Compound & Symmetry & Case & Theory & Remark & Result \\
\hline
Zn$_2$HgCdS$_4$ & Pm & Cd-site Cu, 1 in 4 & DD-RSH-CAM & - & computed HOMO-LUMO gap 2.396 eV; total magnetic moment per cell 1 μB; maximum spin magnetic moment on a single atom 0.828 μB \\
2H-MoTe2 & P63/mmc & Ir substituting for Mo, 1 in 8 & HSE06 & - & computed HOMO-LUMO gap 0.000 eV \\
SrCu2O2 & I41/amd & Ti substituting for Sr, 1 in 6 & HSE06 & - & computed HOMO-LUMO gap 0.865 eV \\
In3GaSe2S2 & P3m1 & As substituting for S (site 4 of 4), 1 in 12 & rVV10 & doubtful: the moment doesn't fit the electron count, so bands are partly filled on this k-mesh & computed HOMO-LUMO gap 0.000 eV \\
OsBaF$_6$ & R$\bar{3}$m & Ba-site La, 1 in 4 & r2SCAN & - & computed HOMO-LUMO gap 0.000 eV \\
double perovskite strontium aluminum tantalate & Fm$\bar{3}$m & Al-site As, 1 in 4 & HSE06 & - & computed HOMO-LUMO gap 2.757 eV \\
Ge$_2$Si & C222$_1$ & neutral Ge self-interstitial, 24-atom cell & BLYP & - & computed HOMO-LUMO gap 0.000 eV \\
hexagonal-diamond germanium & P6$_3$/mmc & H at a substitutional site, 1 in 48 & HSE06 & - & computed HOMO-LUMO gap 0.000 eV \\
AuNaS & P6$_3$/mmc & - & r2SCAN & - & computed HOMO-LUMO gap 0.000 eV \\
cadmium orthostannate & Pbam & Cd-site Co, 1 in 8 & GW (G0W0@r2SCAN) & - & computed HOMO-LUMO gap 0.654 eV \\
Ga7AlAs8 & R3 & Ti substituting for Ga (site 3 of 3), 1 in 14 & vdW-DF-cx & - & computed HOMO-LUMO gap 0.000 eV \\
Ag$_2$KFrTe$_2$ & P$\bar{3}$m1 & Te-site Bi, 1 in 8 & HSE06 & - & computed HOMO-LUMO gap 0.000 eV \\
Zn$_5$S$_3$Te$_2$ & R3m & S-site Bi (site 3 of 3), 1 in 12 & HSE06 & - & computed HOMO-LUMO gap 0.000 eV \\
In$_3$PAs$_2$ & P2$_1$ & In-site Sn (site 2 of 3), 1 in 12 & r2SCAN & - & computed HOMO-LUMO gap 0.000 eV \\
Ga$_6$PSb$_5$ & P3m1 & neutral missing Ga atom (site 6 of 6), 36-atom cell & vdW-DF2 & - & computed HOMO-LUMO gap 0.000 eV \\
Cs$_2$Ge$_3$Te$_5$ & C2/m & Cs-site Ba, 1 in 6 & PBEsol & - & computed HOMO-LUMO gap 0.000 eV \\
TiZr$_2$S$_6$ & P$\bar{3}$m1 & S-site P (site 2 of 3), 1 in 24 & LDA & - & computed HOMO-LUMO gap 0.000 eV \\
TiZr$_2$Ba$_3$O$_9$ & P$\bar{3}$m1 & Ba-site Gd (site 2 of 2), 1 in 9 & RS-DDH & - & computed HOMO-LUMO gap 0.000 eV \\
Mo$_2$VCsO$_8$ & P$\bar{3}$ & - & r2SCAN0 & - & computed HOMO-LUMO gap 2.731 eV; maximum spin magnetic moment on a single atom 1.813 μB \\
Na3NbS2Se2 & Fmm2 & neutral Nb vacancy, 32-atom cell & PBEsol & - & computed HOMO-LUMO gap 0.321 eV \\
Li2MgRuO4 & P2/m & - & HSE06 & - & computed HOMO-LUMO gap 1.928 eV; maximum spin magnetic moment on a single atom 1.314 μB \\
In$_4$As$_3$Sb & P1 & Sb-site Sn, 1 in 4 & r2SCAN & - & computed HOMO-LUMO gap 0.000 eV \\
NaCl-type tin(II) selenide & - & Se-site Ge, 1 in 16 & rev-vdW-DF2 & - & computed HOMO-LUMO gap 0.000 eV \\
arsenopyrite-type iridium pernitride & - & Ir-site Sr, 1 in 12 & HSE06 & - & computed HOMO-LUMO gap 0.000 eV \\